Computed values

NO adsorbed on Ge(100)-(2×1), with one H on each dimer atom, coverage 0.78 per nm², intact by rev-vdW-DF2//r2SCAN+rVV10 (remark: not checked against measurements; at best metastable, as a reacted form is lower in r2SCAN+rVV10) -> adsorption energy E$_{ads}$ (negative = exothermic) -0.23 eV
Ir(acac)3 adsorbed on Ir(111) precovered with 11.2 Al per nm², 1.61 nm² cell, acac: acetylacetonate by r2SCAN+rVV10//rev-vdW-DF2 (remark: the same calculation in rev-vdW-DF2 missed its lab check on clean surfaces; the surface itself rearranges; the layer rearranges into a higher form than its reference, and a lower one may exist; the search may have missed a lower arrangement of the layer) -> E$_{ads}$ (negative if bound) -4.20 eV, weakening of adsorption relative to the clean surface (positive if weaker) -1.14 eV
H$_{2}$ on (CH$_{3}$)$_{3}$CN/Mo(321) at a precoverage of 3.0 (CH$_{3}$)$_{3}$CN/nm², 1.67 nm² cell by rev-vdW-DF2 (remark: this method missed its lab check on clean surfaces; the layer rearranges into a higher form than its reference, and a lower one may exist; an adsorbed state may be short-lived; it may split as it lands; the layer has a lower arrangement that the search missed; the search may have missed a lower arrangement of the layer) -> E$_{ads}$ (negative if bound) -0.20 eV
CH$_{3}$/IrSi(011) (b < a < c setting, Si-terminated) with 5.1 F/nm² preadsorbed, 1.57 nm² cell by optB88-vdW//rev-vdW-DF2 (remark: the same calculation in rev-vdW-DF2 missed its lab check on clean surfaces) -> E$_{ads}$ (negative if bound) -2.01 eV, weakening of adsorption relative to the clean surface (positive if weaker) 0.65 eV
Ti(N(CH3)2)2Cl2 adsorbed on Al-terminated Al3Ti(110) precovered with 8.6 Cl per nm², 1.4 nm² cell by RPBE//rev-vdW-DF2 (remark: the same calculation in rev-vdW-DF2 missed its lab check on clean surfaces; the surface itself rearranges; may include a further rebuilding of the surface; the layer is metastable) -> E$_{ads}$ (negative if bound) 0.31 eV
hexafluorobutadiene adsorbed on chlorinated monoclinic HfO2(-111), with 2.3 terminal Cl and 6.9 bridging Cl per nm², coverage 0.76 per nm², intact by ωB97M-V//r2SCAN+rVV10 (remark: not checked against measurements) -> adsorption energy E$_{ads}$ (negative = exothermic) -0.49 eV
Ti(OiPr)4 adsorbed on bare GaAs(110), coverage 0.55 per nm², intact by rev-vdW-DF2//r2SCAN+rVV10 (remark: the same calculation in r2SCAN+rVV10 missed its lab check) -> adsorption energy E$_{ads}$ (negative = exothermic) -1.44 eV
CF$_{2}$ adsorbed on hydroxylated MgO(111), with 13.1 bridging OH per nm², coverage 1.09 per nm², intact by rev-vdW-DF2//r2SCAN+rVV10 (remark: not checked against measurements; at best metastable, as a reacted form is lower in r2SCAN+rVV10) -> adsorption energy E$_{ads}$ (negative = exothermic) -0.71 eV